Calculated properties

Si (space group Fd-3m), interstitial Na at the Lomer edge dislocation, Burgers vector 1/2⟨110⟩, line along ⟨110⟩, glide plane (001), core structure: 5/7 ring, one defect per 15.4 Å of line by dielectric-dependent r²SCAN hybrid on r²SCAN geometries (remark: the same calculation in r2SCAN missed its lab check; the crystal between the cell's cores is strongly sheared) -> dislocation binding energy of the defect with charge +1, positive if attractive 1.66 eV
SiC (space group F-43m, no. 216), N_C at the Si core of the 30° Shockley partial dislocation, Burgers vector 1/6⟨112⟩, line along ⟨110⟩, glide plane (111), core structure: glide set, with its core atoms paired along the line, one defect per 12.3 Å of line by r²SCAN (remark: this method missed its lab check in Si) -> dislocation binding energy of the defect with charge +1, positive if attractive 0.28 eV
GaAs (space group F-43m), interstitial Be at the As core of the 30° Shockley partial, Burgers vector 1/6⟨112⟩, line along ⟨110⟩, glide plane (111), core structure: glide set, with its core atoms paired along the line, one defect per 16.0 Å of line by HSE06 on r²SCAN geometries (remark: the same calculation in r2SCAN missed its lab check in Si) -> defect–dislocation binding energy at EF = EV + 0.12 eV, positive for attraction 0.76 eV, defect–dislocation binding energy at EF = EV + 0.93 eV, positive for attraction 2.04 eV